DFT results

With rev-vdW-DF2 on r2SCAN+rVV10 geometries, we obtain for the reaction Si-O + HF → Si-F + H-O of one molecule with one Si-O bond in SiO2 (amorphous, low density) (a single typical 1.62 Å bond between the attacked Si (bound to 4 O) and the leaving O (bound to 2 Si, bond angle 125°)) (remark: barely checked against measurements; the glass is a bond-switching model; probably about 0.2 eV too low, to judge by coupled cluster on molecules; the attacked bond doesn't fully break) a ΔE‡ (relative to the separated gas molecule and glass) of 0.92 eV and an E_act with respect to the molecule's most favorable state next to the bond of 0.97 eV.
Calculations on the reaction [C2H5O]* + Mo(NtBu)2(NMe2)2 → NMe2* + [C2H5O]Mo(NtBu)2(NMe2) (Mo(NtBu)2(NMe2)2 = bis(tert-butylimido)bis(dimethylamido)molybdenum) at a full inhibitor layer of ethanol (bound by EtOH → C2H5O* + ½ H2; 6.7 per nm²) on W(110) (clean surface) (slab cell with a surface area of 1.48 nm²) with rev-vdW-DF2//r2SCAN+rVV10 (remark: not checked against measurements; a higher saddle may lie on the way; an inhibitor lifts off the surface, over an unknown barrier; from a constrained structure, not a true saddle) yield a transition-state energy relative to the separated reactants of 2.19 eV and a reaction barrier from the adsorbed state of 2.90 eV.